DFT results

The reaction Si2H6(g) → SiH3* + SiH3* (dissociative adsorption; SiH3 goes to the Al atom and SiH3 to the As atom) at two bonded surface atoms (bare Al and bare As) on bare (110) face of AlAs (simulation box cross-sectional area: 1.36 nm2) was studied in r2SCAN+rVV10 (remark: its k-points omit Γ, so the gap may be too wide), where its highest occupied level of the slab (before the step, relative to vacuum) equals -5.82 eV and its lowest unoccupied level of the slab (before the step, relative to vacuum) equals -3.97 eV. A Ga atom (bonded to 5 O at 1.87 to 1.98 Å) in amorphous ternary oxide containing gallium and zinc in a mole ratio of 5 to 1 (defect-free quenched configuration #7) was studied in DFT (r2SCAN) (remark: such values missed their lab check; a learned potential made the glass), where its quadrupole coupling C_Q of ⁷¹Ga equals 13.9 MHz and its field-gradient asymmetry η equals 0.16. Within r2SCAN-D4//ωB97X-D3(BJ), the product complex of the gas-phase protolysis W((CH3)3CN)2(N(CH3)2)2 + HCOOH → W((CH3)3CN)2(N(CH3)2)(HCOO) + HN(CH3)2 (2S+1 = 1) (remark: not checked against measurements) is found to have an enthalpy at 298 K relative to the separated reactants of -111.0 kJ/mol. Within r2SCAN+rVV10, W substituting for Ni at the coincidence interface of NiAl(110) with two sheets of graphene (one solute atom per 1.04 nm², matched at 9:20 surface cells, rotated by 30°, graphene strained by 0.8% and -1.2%) (remark: the same calculation in r2SCAN missed its lab check; an idealized interface, with no sites tried inside the graphene) is found to have a Rice-Wang change in the work of separation per solute atom (negative if embrittling) (solute on the NiAl fracture surface) of 0.06 eV and a change in the work of separation per area (solute on the NiAl fracture surface) of 0.01 J/m². The reaction Si-Si + HCl → Si-Cl + H-Si of one molecule with one Si-Si bond in amorphous hydrogenated silicon-rich nitride (SiN:H) with 13 atomic percent hydrogen (simulation cell Si₅₂N₅₆H₁₆) (at one 2.43 Å bond picked for a low transition state, with the attacked Si bonded to 3 N and 1 Si, and the leaving Si to 1 H, 2 N and 1 Si at angles of 106°, 110° and 117° to the bond, in the product) was studied in r2SCAN+rVV10 (remark: the glass is a bond-switching model; other bonds change too; the attacked bond doesn't fully break), where its Bader charge of the attacked Si equals 3.02 e, its Bader charge of the leaving Si equals 2.91 e, its Bader charge of the molecule's Cl equals -0.76 e and its Bader charge of the transferred H equals -0.75 e. A C atom (bonded to 2 C and 2 Co) of intact adsorbed dicobalt hexacarbonyl tert-butylacetylene on hydroxylated monoclinic ZrO2(-111), with 4.5 bridging OH per nm² (coverage 0.75 per nm²) was studied in r2SCAN on r2SCAN+rVV10 geometries (remark: at best metastable, as a reacted form is lower), where its Bader charge of C (ground state) equals -0.35 e. Within B2GP-PLYP-D3(BJ)//ωB97X-D3(BJ), gaseous La(NH2)(OiPr)2 (name: amidodiisopropoxolanthanum) (remark: not checked against measurements) is found to have a vertical ionization energy of 8.28 eV, an adiabatic ionization energy of 7.36 eV, a vertical electron affinity of 0.30 eV, an adiabatic electron affinity of 0.42 eV and an anion vertical detachment energy of 0.53 eV. An O atom (bonded to 2 In and 1 Ga; 3.94 Å from the defect) at an O vacancy holding one H (charge +1; as H on metal; the missing O was bonded to 4 In; nearest metals In at 2.1 Å, In at 2.1 Å, In at 2.4 Å, In at 2.5 Å and Ga at 3.4 Å) in amorphous ternary oxide containing indium and gallium in a mole ratio of 2 to 1 was studied in DFT (r2SCAN) (remark: not checked against measurements; a learned potential made the glass; without the cell's charged background, about 0.2 eV higher per unit of positive charge; with the core hole its sign may differ), where its initial-state O 1s binding-energy shift (relative to its element's mean in the defect-free film) equals -0.18 eV and its initial-state O 1s binding-energy shift (relative to the same atom without the defect) equals 0.12 eV.